{"formula": "Ti2V2Ir", "sg": "I4/mmm", "case": "(110)-oriented surface, 8.6 Å thick film", "xc": "DFT (r2SCAN)", "DOS near EF (about ±0.2 eV) [states/eV per atom]": 0.889}
{"formula": "GeAsSe", "case": "Te substituting for As in a sheet, 1 in 12", "xc": "DFT (LDA)", "remark": "doubtful: it includes the strain energy of another functional's geometry", "energy of substitution [eV]": 0.5}
{"formula": "VNiGe", "sg": "P21/m", "case": "(100)-oriented surface, 10.9 Å thick film", "xc": "hybrid DFT (HSE06)", "vacuum work function [eV]": 4.3}
{"formula": "MnTiF6", "sg": "Fm-3m", "case": "neutral V_Ti, relative to the pure elements, supercell of 32 atoms", "xc": "r²SCAN+rVV10", "defect formation energy [eV]": 12.6}
{"formula": "Hf2GeSb", "sg": "P63/mmc", "case": "neutral V_Ge, relative to the pure elements, supercell of 32 atoms", "xc": "DFT (r2SCAN)", "defect formation energy [eV]": 3.7}
{"formula": "TiAuZn2", "case": "(110) surface slab, ca. 9 Å thick, outermost zinc exchanged for cadmium", "xc": "DFT-PBEsol", "⟨dNN⟩ [Å]": 2.650, "vertical distance between the top and bottom atoms [Å]": 8.164, "substituent–host nearest-neighbor distance in the film [Å]": 2.759}
{"formula": "Y2Rh3Si", "sg": "P63/mmc", "case": "neutral V_Rh, relative to the pure elements, supercell of 36 atoms", "xc": "r²SCAN+SOC", "remark": "doubtful: it includes the strain energy of another functional's geometry", "defect formation energy [eV]": 2.6}
{"formula": "V2MoPd", "sg": "P4/mmm", "case": "(110)-oriented surface, 4.3 Å thick film", "xc": "r²SCAN+SOC", "surface energy per unit area [J m-2]": 2.2}
{"formula": "YbNiGa", "sg": "Pnma", "case": "(001)-oriented surface, 11.0 Å thick film", "xc": "DFT (r2SCAN)", "surface energy per unit area [J m-2]": 1.4}
{"formula": "Mg3Pd4Al2", "sg": "P-3m1", "case": "(10-11)-oriented surface, 10.3 Å thick film", "xc": "rev-vdW-DF2", "remark": "doubtful: it includes the strain energy of another functional's geometry", "surface energy per unit area [J m-2]": 1.5}
{"formula": "IrNiGe2Si2", "sg": "R-3m", "case": "As_Ge, site fraction 1/8", "xc": "hybrid DFT (HSE06)", "DOS near EF (about ±0.4 eV) [states/eV per atom]": 0.207}
{"formula": "elpasolite Rb2NaCuF6", "case": "Au_Cu, site fraction 1/4", "xc": "DFT-PBEsol", "energy of substitution [eV]": 2.5}